mBEEF gives tetragonal TaAuF$_{6}$ (space group P4$_{2}$/mcm, no. 132) a mean electron effective mass of 0.77 electron masses.
DFT (LDA) predicts that hexagonal ZnPbSSe (space group P6$_{3}$mc, no. 186) has a mean electron effective mass of 0.75 electron masses.
hybrid DFT (HSE06) predicts that CsLiZnO2 (space group I-4m2) has a mean electron effective mass of 0.34 electron masses.
AM05 gives Li2AlBSe4 (space group I-4) a mean electron effective mass of 0.42 electron masses.